Computed values

formula  case  theory  remark  initial-state contribution to the O 1s binding energy shift from the average over O atoms in the defect-free film [eV]  initial-state ΔBE(O 1s) vs. the same atom without the defect [eV]
Ga-Zn-O in the amorphous phase (Ga:Zn at. ratio 5:1)  O atom (bonded to 2 Ga and 1 Zn; 2.34 Å from the defect) at an O vacancy (charge 0; the missing O was bonded to 3 Ga; nearest metals Ga at 1.2 Å, Ga at 1.7 Å, Ga at 2.6 Å, Ga at 3.1 Å and Ga at 3.1 Å)  r2SCAN  not checked against measurements; a learned potential made the glass; includes a lasting rearrangement of the glass; with the core hole its sign may differ  -0.19  0.00
In-Ga-O in the amorphous phase (In:Ga at. ratio 1:5)  O atom (bonded to 2 In and 1 Ga; to 2 In and 2 Ga without the defect; 2.08 Å from the defect) at interstitial H (charge +1; as a hydroxyl; nearest metals Ga at 2.4 Å, Ga at 2.5 Å, Ga at 2.9 Å, In at 3.0 Å and Ga at 3.1 Å)  r2SCAN  not checked against measurements; a learned potential made the glass; includes a lasting rearrangement of the glass; without the cell's charged background, about 0.2 eV higher per unit of positive charge; with the core hole its sign may differ  -0.23  -0.54
a-InGaZnO (In:Ga:Zn = 2:1:1)  O atom (bonded to 2 In and 2 Zn; 3.33 Å from the defect) at an O vacancy (charge +2; the missing O was bonded to 1 In, 2 Ga and 1 Zn; nearest metals In at 1.9 Å, Ga at 2.2 Å, Zn at 2.2 Å, Ga at 2.3 Å and Zn at 2.9 Å)  r2SCAN  not checked against measurements; a learned potential made the glass; without the cell's charged background, about 0.2 eV higher per unit of positive charge; with the core hole its sign may differ  1.00  0.34
amorphous In-Ga-Zn oxide (In:Ga:Zn = 2:3:1)  O atom (bonded to 3 Ga; 3.51 Å from the defect) at interstitial H (charge -1; as a hydroxyl; nearest metals Ga at 2.6 Å, Ga at 2.6 Å, Ga at 2.8 Å, Ga at 3.4 Å and Zn at 3.4 Å)  r2SCAN  not checked against measurements; a learned potential made the glass; it may ionize in a larger cell; metals trap two of the electrons, and in HSE06 such forms are almost never as stable as charge +1; without the cell's charged background, about 0.2 eV higher per unit of positive charge; with the core hole its sign may differ  0.02  0.04
Ga-Zn-O in the amorphous phase (Ga:Zn at. ratio 2:1)  O atom (bonded to 1 Ga and 2 Zn; to 2 Ga and 2 Zn without the defect; 2.16 Å from the defect) at an O vacancy holding one H (charge +1; as H on metal; the missing O was bonded to 2 Ga and 2 Zn; nearest metals Ga at 2.2 Å, Zn at 2.4 Å, Ga at 2.4 Å, Zn at 2.6 Å and Ga at 3.5 Å)  r2SCAN  not checked against measurements; a learned potential made the glass; without the cell's charged background, about 0.2 eV higher per unit of positive charge; with the core hole its sign may differ  -0.09  0.49
In-Zn-O in the amorphous phase (In:Zn at. ratio 2:1)  O atom (bonded to 4 In; to 4 In and 1 Zn without the defect; 3.13 Å from the defect) at interstitial H (charge -1; as H on metal; nearest metals In at 1.8 Å, Zn at 2.2 Å, Zn at 2.5 Å, In at 2.7 Å and In at 3.0 Å)  r2SCAN  not checked against measurements; a learned potential made the glass; usually not the lowest form at this charge; includes a lasting rearrangement of the glass; without the cell's charged background, about 0.2 eV higher per unit of positive charge; with the core hole its sign may differ  -0.17  -0.07
amorphous In-Zn oxide (In:Zn = 5:1)  O atom (bonded to 3 In and 1 Zn; 3.00 Å from the defect) at an O vacancy (charge +2; the missing O was bonded to 1 In and 2 Zn; nearest metals Zn at 2.0 Å, Zn at 2.1 Å, In at 2.3 Å, Zn at 3.2 Å and In at 3.6 Å)  r2SCAN  not checked against measurements; a learned potential made the glass; without the cell's charged background, about 0.2 eV higher per unit of positive charge; with the core hole its sign may differ  0.39  0.21
amorphous In-Zn oxide (In:Zn = 1:3)  O atom (neighbours Zn at 1.91 Å (which has 4 O), Zn at 1.98 Å (4 O), Zn at 2.01 Å (4 O), Zn at 2.20 Å (4 O); 2.67 Å from the defect) at interstitial H (charge -1; as H on metal; nearest metals Zn at 1.6 Å, Zn at 2.4 Å, Zn at 2.4 Å, Zn at 2.7 Å and Zn at 3.2 Å)  r2SCAN  not checked against measurements; a learned potential made the glass; usually not the lowest form at this charge; includes a lasting rearrangement of the glass; without the cell's charged background, about 0.2 eV higher per unit of positive charge; with the core hole its sign may differ  -0.19  -0.42